Computed values

Task: estimate the r2SCAN+rVV10 result for the band of the O-H stretch of weakly hydrogen-bonded OH bonded to two Al (the higher in wavenumber of 2 such; one mode per cell) at the reacting site before the step O-SiMe3* + Al2Me6 → O-Al2Me5* + SiMe4 (earlier: SiMe3(NMe2) binds at O-H and loses NMe2 as HNMe2) on hydroxylated α-Al₂O₃(0001) surface with 15.3 bridging OH groups per nm² (cell area 1.4 nm²) (remark: such values missed their lab check in r2SCAN+rVV10; rough for a hydrogen-bonded group).
Answer: ν_anh (Morse estimate) 3699 cm⁻¹

Task: estimate the TASK result for near-interface oxygen vacancy in a-ZrO₂/a-Al₂O₃ (distance from interface 1 into the amorphous Al₂O₃: 0.1 Å) (remark: one site in one model; shallow levels aren't counted; the defect moves or rebonds away from this site; a lower structure may be missing).
Answer: equilibrium trap charge state with EF at Ev of a-ZrO₂ 2 e and charge state of lowest formation energy at the conduction band minimum of amorphous ZrO₂ 1 e

Task: estimate the RPBE//r2SCAN+rVV10 result for the reaction GaH(g) + H* → GaH2* (insertion in a surface bond) at a surface N atom on H-covered AlN(000-1) (H on three top atoms in four, 1.00 nm² cell) (remark: not checked against measurements).
Answer: adsorption energy before reaction, E(adsorbed) − E(separated) -0.81 eV and reaction energy from separated reactants to product -0.92 eV

Q: What does r²SCAN give for As on Si's site next to Sc on Si's site in 4H-SiC (P63mc) (on the hexagonal site of Si and the quasi-cubic site of Si, net spin 1 μB at charge +1 and 0 μB at charge 0) (remark: one charge would lose its carrier to a band; such values missed their lab check)?
A: The 0 K emission peak width (FWHM) for capture of a CBM electron by the +1 charge state is 0.37 eV.

Task: estimate the rev-vdW-DF2 result for the transition state for diffusion of O into the Si-terminated hexagonal MoSi2(10-11) surface (1.4 O atoms/nm², between its most stable site up to 2.15 Å deep and that 2.15 to 4.3 Å deep).
Answer: signed vertical distance of O above the clean slab's top atoms -2.92 angstrom, O–Si nearest-neighbour distance 1.69 angstrom, O–Mo nearest-neighbour distance 2.16 angstrom and Bader effective charge of O -1.64 e

Q: What does optB88-vdW//rev-vdW-DF2 give for RhCl₃ adsorbed on (110)-oriented RhAl with Al/Rh termination after predeposition of 15.8 Rh atoms/nm² (surface cell area 1.01 nm²) (remark: the same calculation in rev-vdW-DF2 missed its lab check on clean surfaces; the surface itself rearranges; it may split as it lands)?
A: The adsorption energy E_ads (negative = bound) is -5.26 eV.

Task: estimate the r2SCAN+rVV10//rev-vdW-DF2 result for RuCl₄* dissociating into RuCl₃* and Cl* on Ru/Si-terminated RuSi (CsCl type) (110) precovered with 4.1 N(CH₃)₂ per square nanometre (surface cell area 0.97 nm²) (remark: the same calculation in rev-vdW-DF2 missed its lab check on clean surfaces' barriers; the saddle has no imaginary mode on a rigid slab; the surface itself rearranges; the layer rearranges into a higher form than its reference, and a lower one may exist; may be bound too weakly, as this method favours another spin).
Answer: difference in gas-referenced transition-state energy between the covered and clean surfaces (covered − clean) 2.98 eV

Task: estimate the optB86b-vdW result for a bilayer of α-In2Se3-type Al2Se3 (fourfold side down) sliding from AbBcA BaAcB to AbBcA CbBaC stacking (stacking written from the bottom layer up, anion sites capitalized) (remark: not checked against measurements).
Answer: a (constrained to the monolayer lattice constant aML) 3.761 angstrom

Q: What does r2SCAN on HSE06 geometries give for an Os dopant on an In site (Os_In) in c-diindium trioxide (charge +2, spin 3/2, on the In site with 6 O at a mean 2.18 Å, about S6 symmetry, nucleus: In with 6 O at 2.11 to 2.24 Å, 3.86 Å from the atom with the most spin, mean of 6 alike)?
A: The NQCC of ¹¹⁵In is -133 MHz and the N↑ − N↓ in the atom's Voronoi cell is 0.003 electrons.

Task: estimate the r2SCAN+rVV10 result for WCl5 adsorbed on bare rutile SnO2(110) (coverage 0.78 per nm², intact) (remark: not checked against measurements; the gap nearly closes, so it's sensitive to the cell and method; depends on the slab's thickness; at best metastable, as a reacted form is lower in r2SCAN+rVV10).
Answer: adsorption energy (negative if bound) -2.34 eV

Q: What does r2SCAN+rVV10 give for a short-circuited Ru(0001)/HfO₂(111)/Ru(0001) capacitor with a polar Pca2_1 film (6 cation planes thick, hcp Ru strained to fit the film, abrupt single-domain model, polarization counted from cubic fluorite, with 1/2 O added and 1/2 H added for each outermost cation at its top interface, polarized away from the top interface) (remark: not checked against measurements)?
A: The out-of-plane electric field in the film (negative when opposite to the polarization) is -1.4 MV/cm.

Task: estimate the rev-vdW-DF2 result for the reaction cyclo[CCHCHCHCH]* → cyclo[CCCHCHCH]* + H* on Si-terminated PtSi(011) (axes b < a < c) precovered with 12.7 Pt per nm² (surface cell area 1.58 nm²) (remark: the layer has a lower arrangement that the search missed; the surface itself rearranges; counts from the reactant's rearranged layer; the top may be too high, as its layer is in a higher form than the reactant's; the layer is metastable).
Answer: C–H distance in the transition state, breaking bond 1.62 angstrom, imaginary frequency of the transition state (magnitude, rigid slab) 844 cm⁻¹, q_Bader(ads) at the TS -0.26 e and zero-point energy correction to the forward activation energy -0.15 eV

Q: What does PBEsol give for the band of the antisymmetric Hf-N stretch of N bonded to two C and Hf (mixed with the rock of CH3 bonded to N; symmetric N-C stretch of CH3 bonded to N; one mode per cell) at the reacting site after the step Mg-O-H* + Hf(NMe2)4 → Mg-O-Hf(NMe2)3* + HNMe2 (earlier: MgCp2 binds at O-H and loses Cp as CpH, then H2O replaces the grafted group's Cp with OH, releasing CpH) on hydroxylated α-cristobalite SiO₂(101) (single silanols, 4.9 OH/nm²) (cell area 1.6 nm²) (remark: not checked against measurements; the product may have lower forms; rough, from few k-points)?
A: The IR intensity per cell summed over both in-plane directions is 49 km/mol.

Q: What does HSE06 give for a near-interface V_Ga at HfO₂/GaN(0001) (in GaN, 1.6 Å from interface 2 (GaN (000-1), N face, against HfO₂), 4 N neighbours) (remark: one site in one model; a metastable level; includes a wider rearrangement of the stack; not converged with the cell's size; this method missed its lab check; includes rebonding)?
A: The ET,vert(+3→+2) − EV(GaN) is 2.28 eV, the structural relaxation energy after vertical charging, q = +3 to q = +2 is 1.38 eV, the ET,vert(+2→+3) − EV(GaN) is 0.15 eV, the structural relaxation energy after vertical charging, q = +2 to q = +3 is 0.75 eV and the configuration coordinate displacement ΔQ for the +3/+2 transition is 4.8 amu^½ Å.

Q: What does LAK on r2SCAN geometries give for a Ga atom (bonded to 4 O; 3.20 Å from the defect) at an O vacancy with one H 2.8 Å away (charge -1; as H on metal; the missing O was bonded to 2 Ga and 1 Zn; the metals nearest to the vacant site are Ga at 1.5 Å, Zn at 1.9 Å, Ga at 2.1 Å, Zn at 3.3 Å and Ga at 3.4 Å) in amorphous gallium zinc oxide with an atomic Ga:Zn ratio of 1:1 (remark: such values missed their lab check; a learned potential made the glass; metals trap two of the electrons)?
A: The quadrupole interaction constant C_Q of the ⁷¹Ga nucleus is -18.2 MHz.

Q: What does rev-vdW-DF2 give for a single Zr adatom on Ru(0001), with a full layer of H in fcc hollows (remark: the same calculation in r2SCAN+rVV10 missed its lab check on barriers; it may sink or react before it hops)?
A: The adatom migration barrier for hopping in the most favorable direction is 0.576 eV.

Task: estimate the HSE06 result for a complex of a Na dopant on a Mg site and a Li dopant on a Mg site (Na_Mg–Li_Mg) in B1 magnesium monoxide (lowest-energy structure taken separately for each charge) (remark: the supercell may bias an open shell's anisotropy; not checked against measurements).
Answer: (0/-1) charge transition level above the VBM at -1.5% hydrostatic volume change 0.594 eV, (0/-1) charge transition level above the VBM at +1.5% hydrostatic volume change 0.599 eV, thermodynamic transition level 0/-1 above the valence band edge for -2% biaxial strain on (001), in the most stable defect orientation 0.532 eV, thermodynamic transition level 0/-1 above the valence band edge for +2% biaxial strain on (001), in the most stable defect orientation 0.556 eV, (0/-1) charge transition level above the VBM at -1% strain under uniaxial stress along [110], most favorable defect orientation 0.577 eV and (0/-1) charge transition level above the VBM at +1% strain under uniaxial stress along [110], most favorable defect orientation 0.577 eV

Q: What does HSE06 give for Ag on Zr's site in HfZrO4 (P21) (an ordered alloy)?
A: The nearest-neighbour Ag–O distance, charge state -3 is 2.20 angstrom and the Ag displacement from the ideal lattice site, charge state -3 is 0.11 angstrom.

Task: estimate the r²SCAN result for an In atom (bonded to 5 O; to 6 O without the defect; 2.58 Å from the defect) at an O vacancy (charge 0; the missing O was bonded to 4 In; nearest metals In at 1.9 Å, In at 2.3 Å, In at 2.6 Å, In at 2.6 Å and In at 2.8 Å) in amorphous In-Ga-Zn oxide (In:Ga:Zn = 3:1:1) (remark: not checked against measurements; a learned potential made the glass; it may ionize in a larger cell; with the core hole its sign may differ).
Answer: initial-state chemical shift of the In 1s binding energy from its mean in the defect-free film 0.16 eV and In 1s BE shift (initial state only, same atom, defective minus pristine) 0.04 eV

Task: estimate the rev-vdW-DF2 result for CH3NHCH2CH2N(CH3)CH3 adsorbed on Al-terminated Ni2Al3(10-11) (remark: this method missed its lab check).
Answer: adsorption energy E_ads (negative = bound) -1.89 eV and formation energy E_f with respect to gaseous CH₄, NH₃ and H₂ 3.10 eV

Task: estimate the r2SCAN+rVV10 result for one He atom in glassy Ta₃N₅ (at one cell's bottleneck, in a ring of 4 Ta and 4 N atoms, centred 1.66 Å from the nearest atom of the undisturbed glass, closest contact He to N 1.94 Å) (remark: not checked against measurements; a learned potential made the glass).
Answer: permeation barrier (highest point on the lowest-barrier path through the glass, relative to the free gas) 1.95 eV and zero-point contribution to the permeation barrier 0.09 eV

Task: estimate the RPBE on r2SCAN geometries result for Os on C's site in W2C (P-31m) (the lowest of the inequivalent sites, rich limits set by the pure elements or spontaneous vacancies, ignoring other compounds) (remark: not checked against measurements).
Answer: solution energy of Os under W-rich conditions, relative to bulk Os 4.89 eV and solution energy of Os under C-rich conditions, relative to bulk Os 4.99 eV

Task: estimate the RPBE + harmonic transition-state theory on rescaled r2SCAN geometries and vibrations result for N migration by the interstitial mechanism in Ni3Al (Pm-3m) (under 1 bar each of NH3 and H2, as if the solution stayed dilute and no compound formed) (remark: not checked against measurements; run without spin, though r2SCAN would give the crystal moments).
Answer: log10 permeability in atoms/(m·s) at 100 °C -13.0, log10 permeability in atoms/(m·s) at 400 °C 3.6 and log10 permeability in atoms/(m·s) at 800 °C 11.5

Task: estimate the transition-state theory on r2SCAN+rVV10 result for the etch step (*Ge)GeHF2 + HF(g) → *GeH + GeHF3(g) (HF breaking the last Ge-Ge back bond) on Ge(111) surface with each topmost Ge atom bonded to one H atom (1.25 nm² surface cell) (remark: this method missed its lab check on barriers).
Answer: log10 reaction rate (s⁻¹ per free site, from gas, 1 Torr, 25 °C) -18.9, log10 reaction rate (s⁻¹ per free site, from gas, 1 Torr, 250 °C) -9.4, log10 reaction rate (s⁻¹ per free site, from gas, 1 Torr, 600 °C) -4.3, decadic logarithm of the barrier-crossing rate constant in s⁻¹ from the adsorbed state at 25 °C -15.4, decadic logarithm of the barrier-crossing rate constant in s⁻¹ from the adsorbed state at 250 °C -3.6 and decadic logarithm of the barrier-crossing rate constant in s⁻¹ from the adsorbed state at 600 °C 2.8

Q: What does LAK on r2SCAN geometries give for a Ga atom (bonded to 4 O and 1 H; to 5 O without the defect; 1.82 Å from the defect) at an O vacancy holding two H (charge +2; as one H on metal and a hydroxyl; the missing O was bonded to 3 Ga and 1 Zn; nearest metals Ga at 1.8 Å, Ga at 2.0 Å, Ga at 2.4 Å, Zn at 2.7 Å and Ga at 3.5 Å) in amorphous In-Ga-Zn-O (In:Ga:Zn = 1:4:1) (remark: such values missed their lab check; a learned potential made the glass)?
A: The quadrupole interaction constant C_Q of the ⁷¹Ga nucleus is 8.4 MHz.

Task: estimate the ωB97M-V/C-PCM//B3LYP-D4 result for the aqueous oxidation of the Ge-Si bond of GeH3-SiH3 (a cluster model of SiGe) by H2O2 with NH3 (3 further explicit waters, etchant at 1 mol/L, its parts already together, multistep oxidation) (remark: this method missed its lab check; the change with temperature is unreliable; ωB97M-V's barriers for Ge and SiGe are far above those from measured etch rates).
Answer: log10 of the reaction rate per bond in 1/s from the Eyring equation at 80 °C with the preassociated etchant complex at 1 M -0.9

Task: estimate the r2SCAN on r2SCAN+rVV10 geometries result for a C atom (in C4H13N2Si; bonded to 3 H and N; one of 4 alike) of the adsorbed product of the step SiH(NMe2)3 → SiH(NMe2)2* + NMe2* on clean (100)-oriented TiN surface (surface concentration Γ = 0.86 nm⁻²) (remark: the program warned about the relaxation's electronic state; the product may have lower forms).
Answer: atoms-in-molecules (AIM) charge on C in the ground state 0.39 e and range (max − min) of C 1s shifts over like atoms in the initial-state approximation 0.31 eV

Task: estimate the HSE06 result for a complex of Fe at an interstitial site and substitutional Au (Feᵢ–Au_Si) in c-elemental silicon (lowest-energy structure taken separately for each charge) (remark: the spin is unsure).
Answer: (+1/0) charge transition level above the VBM at -1.5% hydrostatic volume change 0.413 eV, (+1/0) charge transition level above the VBM at +1.5% hydrostatic volume change 0.417 eV, thermodynamic transition level +1/0 above the valence band edge for -2% biaxial strain on (001), in the most stable defect orientation 0.341 eV, thermodynamic transition level +1/0 above the valence band edge for +2% biaxial strain on (001), in the most stable defect orientation 0.141 eV, (+1/0) charge transition level above the VBM at -1% strain under uniaxial stress along [110], most favorable defect orientation 0.338 eV and (+1/0) charge transition level above the VBM at +1% strain under uniaxial stress along [110], most favorable defect orientation 0.372 eV

Q: What does optB86b-vdW on r2SCAN geometries give for Ni at an interstitial site (Niᵢ) in MoP (molybdenum monophosphide) (P-6m2) (remark: not checked against measurements)?
A: The heat of solution of Ni from bulk nickel is 2.09 eV.

Q: What does HSE06 on r2SCAN geometries give for Ga-site Ge at a perfect (undissociated) screw dislocation in GaAs (gallium monoarsenide) (F-43m) (Burgers vector 1/2⟨110⟩, line along ⟨110⟩, core structure: glide set, reconstructed with a double period, one defect per 16.0 Å of line) (remark: the same calculation in r2SCAN missed its lab check in Si)?
A: The binding energy to the dislocation (positive = attractive) at a Fermi level 0.17 eV above the VBM is 0.39 eV and the binding energy to the dislocation (positive = attractive) at a Fermi level 1.16 eV above the VBM is 1.09 eV.

Q: What does r²SCAN give for the O PKA in HfO₂ (hafnium(IV) oxide) (baddeleyite structure, monoclinic angle β = 99°, a < b < c, 0 K, cell size 192 atoms, knock-on atom 4-coordinated by hafnium, initial kinetic energy 42.8 eV, directed about 3° from [100] and 61° from one of its outward bond vectors, recoil axis offset 1.1 Å from the oxygen atom 2.8 Å ahead, single simulation) (remark: not checked against measurements)?
A: The trajectory's peak potential energy above that of the defect-free crystal is 30.02 eV.

Q: What does RPBE give for BaF₂ (barium difluoride) (Fm-3m) (fluorite structure, uniaxial tension along [100], all other stress components relaxed)?
A: The tensile Cauchy stress σ at a strain of 1% is 0.63 GPa, the tensile Cauchy stress σ at a strain of 2.5% is 1.57 GPa, the tensile Cauchy stress σ at a strain of 5% is 3.17 GPa, the tensile Cauchy stress σ at a strain of 7.5% is 4.80 GPa, the tensile Cauchy stress σ at a strain of 10% is 6.44 GPa and the tensile Cauchy stress σ at a strain of 12.5% is 8.11 GPa.